{"formula": "gas-phase dissociative ionization e⁻ + BMe2(OSiMe3) → BMe2⁺ + OSiMe3 + 2 e⁻", "xc": "CCSD(T)//ωB97X-D3(BJ)", "remark": "not checked against measurements", "thermochemical threshold Eth(0 K) [eV]": 12.57}
{"formula": "diamond-cubic Ge", "case": "complex of a substitutional phosphorus impurity and a substitutional arsenic impurity, net spin 1 μB at charge +1 and 0 μB at charge 0, in a metastable form at charge 0", "xc": "r2SCAN", "remark": "the pair isn't bound at some charges; such energies were too low in their lab check", "E_opt (vertical), electron photoionization to the conduction band from charge 0 [eV]": 0.32, "vertical emission energy for recombination of a valence band hole with the defect in charge state 0 [eV]": 0.13}
{"formula": "Fe_3/AlN(101̄0) (clean surface)", "case": "unreacted with the surface", "xc": "r2SCAN+rVV10", "remark": "this method missed its lab check; the heaped form may be barely stable, or a saddle", "energy of the heaped or upright form relative to the flat-lying form [eV]": 1.15}
{"formula": "amorphous In-Zn-O with In:Zn = 2:1", "case": "O atom (bonded to 4 In; 2.59 Å from the defect) at an O vacancy holding two H (charge +2; as one H on metal and a hydroxyl; the missing O was bonded to 3 In and 1 Zn; nearest metals In at 2.1 Å, In at 2.1 Å, In at 2.6 Å, Zn at 2.9 Å and In at 3.2 Å)", "xc": "LAK on r2SCAN geometries", "remark": "such values missed their lab check; a learned potential made the glass", "NQCC C_Q for ¹⁷O [MHz]": -1.84}
{"formula": "H-passivated GaN(0001) (2×2) surface with N adatoms", "case": "reaction Mg(C5H5)2(g) + H* → MgC5H5* + C5H6(g) (exchange with a surface group; the molecule's C atom bonds to the surface group's H atom, and the rest of the molecule stays on the surface) at a surface N adatom, 1.05 nm² cell", "xc": "rev-vdW-DF2//r2SCAN+rVV10", "remark": "not checked against measurements; a bond of the adsorbed molecule has already changed", "binding energy before reaction (negative if bound) [eV]": -0.81}
{"formula": "pristine W(110) surface", "case": "reaction GaMe3 → GaMe2* + Me* (dissociative adsorption), 1.13 nm² cell", "xc": "r2SCAN+rVV10", "remark": "this method missed its lab check on barriers; no saddle was found; the barrier from the intact adsorbed state is unknown", "reaction barrier referenced to the starting point of the path [eV]": 0.00}
{"formula": "amorphous indium gallium zinc oxide with an atomic ratio of In:Ga:Zn = 5:1:6", "case": "Zn atom (neighbours O at 1.86, 1.92, 1.98 and 2.29 Å; nearest metal Zn at 2.70 Å; 2.68 Å from the defect) at an O vacancy (charge +2; the missing O was bonded to 1 In and 2 Zn; nearest metals In at 2.2 Å, Zn at 2.7 Å, Zn at 2.8 Å, Zn at 2.8 Å and Zn at 3.0 Å)", "xc": "HSE06 on r2SCAN geometries", "remark": "such values missed their lab check; a learned potential made the glass; includes a lasting rearrangement of the glass; the sign means little, as η is near 1", "⁶⁷Zn quadrupolar coupling constant C_Q [MHz]": 36.2, "ηQ": 0.91}
{"formula": "diamond cubic Si", "sg": "Fd-3m", "case": "S on Si's site next to interstitial Ni, in its lowest form at each charge", "xc": "HSE06", "ε(0/+1) − Ev [eV]": 0.51, "d(ET − EV)/dp, +1/0 level [meV/GPa]": -24, "rate of change with pressure of EC − ET for the (+1/0) level [meV/GPa]": 6}
{"formula": "o-HfO₂", "sg": "Pca2₁, No. 29", "case": "complex of a tantalum-on-hafnium substitution and a lanthanum-on-hafnium substitution, charge -1, spin 1/2, about C1 symmetry, nucleus: O with 1 Ta at 2.13 Å and 3 Hf at 2.14 to 2.23 Å, 2.13 Å from the atom with the most spin", "xc": "r2SCAN on HSE06 geometries", "remark": "the electron may be partly the host's own", "oxygen-17 quadrupole coupling constant (QCC) [MHz]": -1.43, "integrated spin magnetization in the atom's Voronoi volume [electrons]": 0.035}
{"formula": "interstitial Cl in amorphous In-Ga oxide (In:Ga = 1:2)", "case": "at a site where it rests at charge -1 as a chloride ion, with Cl bonded to Ga at 2.18 Å, Fermi level at the conduction band minimum, against ½Cl2", "xc": "HSE06", "remark": "a learned potential made the glass; not checked against measurements; one site in one model; includes a lasting rearrangement of the glass", "formation energy of the defect in the -1 charge state [eV]": -0.64}
{"formula": "zinc-blende GaAs", "sg": "F4̄3m, No. 216", "case": "manganese at an interstitial site, charge +2, 5 unpaired electrons, no free-carrier scattering, 1e20 defects/cm³", "xc": "r2SCAN + T-matrix and Boltzmann transport", "remark": "this method missed its lab check on dopants that give free carriers; the defect's scattering is probably a little low; leaves out scattering by the defect's spin or reorientation", "loss of lattice thermal conductivity (LTC) at 300 K [%]": 29, "additional thermal resistivity at 300 K [m K/kW]": 9.6}
{"formula": "CuCl(110) slab", "case": "reaction Cu* + Cl* + pyridine(g) → Cu vacancy + CuCl(py)(g) (py = pyridine) at a top Cu atom (originally bonded to 3 Cl), 1.60 nm² cell", "xc": "HSE06-D3(BJ)//r2SCAN+rVV10", "remark": "not checked against measurements; the whole slab distorted, so it may not be the real surface", "overall reaction energy per atom removed [eV]": 0.98}
{"formula": "corundum (Al₂O₃)", "case": "complex of a germanium-on-aluminum substitution and a carbon-on-aluminum substitution, charge 0", "xc": "r2SCAN", "remark": "such values missed their lab check, which had only other elements", "Al 2p binding energy shift relative to defect-free bulk in the initial-state approximation (single atom 2.6 Å from the defect centre) [eV]": 0.13, "Al 2p binding energy shift relative to defect-free bulk in the initial-state approximation (single atom 3.9 Å from the defect centre) [eV]": -0.01}
{"formula": "HO₂⁻ attack on the Ti-N bond of Ti(OH)₃-NHTi(OH)₃ in water, with the O-O bond of HO₂⁻ kept intact (cluster model of an oxidised Ti nitride surface)", "case": "3 further explicit waters, etchant at 1 mol/L, a path on which the metal first binds the new group", "xc": "PBE0-D3(BJ)/SMD//B3LYP-D4", "remark": "this method missed its lab check; the metal has fewer neighbors than in many solids, so may react far more easily than its film; the metal may hold too few waters; ωB97M-V's barriers on metals are below measured ones; forms with a further bridge, which can be much lower, were left out", "Gibbs energy of activation at 25 °C taken as the largest increase from the reactants or any preceding minimum [kJ mol⁻¹]": 23.6, "base-10 logarithm of the per-bond Eyring rate in s⁻¹ at 25 °C and an etchant concentration of 1 mol L⁻¹": 8.7}
{"formula": "Zn diffusion along the bcc Mo Σ3[11̄0](111) STGB", "xc": "PBEsol", "remark": "the same calculation in r2SCAN missed its lab check", "energy barrier for migration along [11̄0] of the pair formed by Zn on a Mo site and a Mo vacancy [eV]": 1.36, "energy barrier for migration along [112̄] of the pair formed by Zn on a Mo site and a Mo vacancy [eV]": 1.36, "migration energy of the Zn interstitial or interstitialcy along [11̄0] [eV]": 1.60, "migration energy of the Zn interstitial or interstitialcy along [112̄] [eV]": 1.60}
{"formula": "α-quartz SiO2(0001) with 9.7 F per nm²", "case": "etch step (*O)2SiF2 + Cl(g) → (*O)SiClF2 + *O• (Cl• breaking the Si-O back bond, from the Si side), 1.44 nm² cell", "xc": "transition-state theory on RPBE//r2SCAN+rVV10", "remark": "r2SCAN+rVV10 missed its lab check on barriers; semilocal DFT tends to lower or remove radicals' barriers; without the halogen atom's spin-orbit coupling", "log10 of the rate in s⁻¹ at which a free site reacts over the barrier with the gas at 1 Torr, 25 °C": -18.3, "log10 of the rate in s⁻¹ at which a free site reacts over the barrier with the gas at 1 Torr, 250 °C": -8.5, "log10 of the rate in s⁻¹ at which a free site reacts over the barrier with the gas at 1 Torr, 600 °C": -3.2}